When neutral H at an interstitial site in Cu8Ni4Y [No. 12] (26-atom supercell, referenced to the pure elements) is calculated with r2SCAN meta-GGA, the formation energy is 0.1 eV.
When a neutral Sr-site vacancy in GaTiSr2O6 [No. 225] (30-atom supercell, referenced to the pure elements) is calculated with DFT (PBEsol), the formation energy is 9.4 eV.
When a neutral Se-site vacancy (site 1 of 3) in Zn7Se6Te [No. 44] (28-atom supercell, referenced to the pure elements) is calculated with DFT (PBEsol), the formation energy is 3.5 eV.
We ran DFT (PBEsol) on a neutral Sc-on-Fe antisite in ScFe4Al8 [I4/mmm] (26-atom cell, from the pure elements) and found that its formation energy is 2.0 eV.
We ran r2SCAN+SOC on neutral B at an interstitial site in AuPt3Ca2Ge4 [No. 115] (30-atom supercell, referenced to the pure elements) (remark: doubtful: it includes the strain energy of another functional's geometry) and found that its formation energy is 2.2 eV.
When a neutral Sn-site vacancy (site 3 of 5) in ordered Sn0.3125Ge0.3125Si0.375 [No. 1] (32-atom supercell, referenced to the pure elements) is calculated with r2SCAN+rVV10 (remark: doubtful: it includes the strain energy of another functional's geometry), the formation energy is 1.8 eV.
When a neutral In-site vacancy (site 6 of 8) in ordered InAs0.375Sb0.625 [No. 160] (48-atom supercell, referenced to the pure elements) is calculated with PET-OMat-S (machine-learned potential), the formation energy is 2.0 eV.
When a neutral Al-site vacancy (next to 6 Al, 3 Mo, 1 Ta and 2 Ti) in Al8Mo2TaTi [No. 44] (36-atom supercell, referenced to the pure elements) is calculated with DFT (PBEsol), the formation energy is 1.9 eV.